Computed values

C6H3Cl2NO2 in P21/m, at 6 GPa | HSE06+D3(BJ) | electron effective mass 1.62 electron masses
monoclinic C₂N₂O₆S₂ in C2/c, P = 6 GPa | r²SCAN+D4+SOC | volume 10.5 Å³ per atom
hexagonal RhRu₆Pt in P6̄m2 | HSE06 hybrid DFT | formation energy 0.03 eV per atom
hexagonal Zr₄N₂SbS in P6̄m2 | GGA-PBEsol | bulk modulus 172 GPa
monoclinic Ga₃AlN₂Sb₂ in Pm | GGA-PBEsol | density of states within about 0.2 eV of the Fermi level 0.174 states/eV per atom
trigonal MgCd₅S₃Te₃ in P3m1 | MACE-MPA-0 (machine-learned potential) (remark: without LO-TO splitting) | highest zone-center phonon 322 cm⁻¹
tetragonal FeNi₄Zn₂Sn in P4/mmm | GGA-PBEsol (remark: not the ground state) | elastic constant C44 100.4 GPa | Poisson's ratio (Hill average) 0.400 | longitudinal speed of sound in a polycrystal 4.892 km/s | transverse speed of sound in a polycrystal 2.001 km/s | elastic Debye temperature 292.2 K
tetragonal Nb₅WCo₄ in P4/mmm, uniaxial [001] strain of -0.75% | HISS | volume 14.3 Å³ per atom